Simulation summary

Compound	Symmetry	Functional	Energy above hull [meV/atom]	Cohesive energy [eV/atom]	Density [g/cm³]	Formation energy with spin-orbit coupling [eV/atom]
SbB2O4F	P3_2, trigonal	r²SCAN	8	5.71	4.45	-2.304